SrBiCuTe3 [P21/m]; r2SCAN+rVV10; bulk over shear modulus: 1.91; longitudinal sound speed: 3.12 km/s; transverse sound speed: 1.73 km/s; mean sound speed: 1.93 km/s; Debye temperature: 182 K; minimum lattice thermal conductivity: 0.37 W/(m K)
KNaLaTaO5 [P4/nmm]; r²SCAN; bulk over shear modulus: 2.06; longitudinal sound speed: 4.88 km/s; transverse sound speed: 2.65 km/s; mean sound speed: 2.95 km/s; Debye temperature: 353 K; minimum lattice thermal conductivity: 0.91 W/(m K)
Pd8SiAs2 [C2/m]; r²SCAN (remark: metallic, and in good metals electrons carry most of the heat); bulk over shear modulus: 5.70; longitudinal sound speed: 4.42 km/s; transverse sound speed: 1.67 km/s; mean sound speed: 1.89 km/s; Debye temperature: 228 K; minimum lattice thermal conductivity: 0.71 W/(m K)
MnTiTeO6 [P-31c]; r2SCAN+U; bulk over shear modulus: 2.24; longitudinal sound speed: 6.33 km/s; transverse sound speed: 3.35 km/s; mean sound speed: 3.74 km/s; Debye temperature: 491 K; minimum lattice thermal conductivity: 1.4 W/(m K)
Ta2Ni2Au [P4/mbm]; r²SCAN (remark: metallic, and in good metals electrons carry most of the heat); bulk over shear modulus: 2.65; longitudinal sound speed: 4.76 km/s; transverse sound speed: 2.39 km/s; mean sound speed: 2.68 km/s; Debye temperature: 326 K; minimum lattice thermal conductivity: 0.89 W/(m K)
Sc2ZrSe [Cmcm]; r²SCAN (remark: metallic, and in good metals electrons carry most of the heat); bulk over shear modulus: 1.56; longitudinal sound speed: 5.61 km/s; transverse sound speed: 3.30 km/s; mean sound speed: 3.66 km/s; Debye temperature: 396 K; minimum lattice thermal conductivity: 0.90 W/(m K)
LaGeBO5 [P31]; r²SCAN; bulk over shear modulus: 2.20; longitudinal sound speed: 6.67 km/s; transverse sound speed: 3.55 km/s; mean sound speed: 3.97 km/s; Debye temperature: 513 K; minimum lattice thermal conductivity: 1.4 W/(m K)
Ag2CuSnSe3S [Cm]; r2SCAN+rVV10 (remark: metallic, and in good metals electrons carry most of the heat); bulk over shear modulus: 4.38; longitudinal sound speed: 3.74 km/s; transverse sound speed: 1.57 km/s; mean sound speed: 1.77 km/s; Debye temperature: 183 K; minimum lattice thermal conductivity: 0.46 W/(m K)
Y3NiAg2In3 [P-62m]; r²SCAN (remark: metallic, and in good metals electrons carry most of the heat); bulk over shear modulus: 2.25; longitudinal sound speed: 4.21 km/s; transverse sound speed: 2.22 km/s; mean sound speed: 2.48 km/s; Debye temperature: 264 K; minimum lattice thermal conductivity: 0.61 W/(m K)
MoFeNi [C2/m]; r²SCAN (remark: metallic, and in good metals electrons carry most of the heat); bulk over shear modulus: 3.24; longitudinal sound speed: 5.74 km/s; transverse sound speed: 2.69 km/s; mean sound speed: 3.02 km/s; Debye temperature: 388 K; minimum lattice thermal conductivity: 1.1 W/(m K)
PdPtZn [Cmmm]; r²SCAN (remark: metallic, and in good metals electrons carry most of the heat); bulk over shear modulus: 3.43; longitudinal sound speed: 4.36 km/s; transverse sound speed: 2.00 km/s; mean sound speed: 2.25 km/s; Debye temperature: 276 K; minimum lattice thermal conductivity: 0.79 W/(m K)
Mg8Rh2Au [C2/m]; r²SCAN (remark: metallic, and in good metals electrons carry most of the heat); bulk over shear modulus: 2.43; longitudinal sound speed: 4.51 km/s; transverse sound speed: 2.33 km/s; mean sound speed: 2.60 km/s; Debye temperature: 296 K; minimum lattice thermal conductivity: 0.74 W/(m K)
dravite (NaMg3Al6Si6O18(BO3)3(OH)4); r²SCAN; bulk over shear modulus: 1.57; longitudinal sound speed: 8.86 km/s; transverse sound speed: 5.20 km/s; mean sound speed: 5.76 km/s; Debye temperature: 802 K; minimum lattice thermal conductivity: 2.3 W/(m K)
Mg8Sn2Bi [C2/m]; r²SCAN (remark: metallic, and in good metals electrons carry most of the heat); bulk over shear modulus: 2.10; longitudinal sound speed: 3.86 km/s; transverse sound speed: 2.08 km/s; mean sound speed: 2.32 km/s; Debye temperature: 241 K; minimum lattice thermal conductivity: 0.54 W/(m K)
Y2CI2 [P-3m1]; r2SCAN+rVV10; bulk over shear modulus: 1.68; longitudinal sound speed: 3.56 km/s; transverse sound speed: 2.05 km/s; mean sound speed: 2.28 km/s; Debye temperature: 226 K; minimum lattice thermal conductivity: 0.47 W/(m K)
SrPt2P [P6222]; r²SCAN (remark: metallic, and in good metals electrons carry most of the heat); bulk over shear modulus: 3.98; longitudinal sound speed: 3.92 km/s; transverse sound speed: 1.70 km/s; mean sound speed: 1.92 km/s; Debye temperature: 211 K; minimum lattice thermal conductivity: 0.56 W/(m K)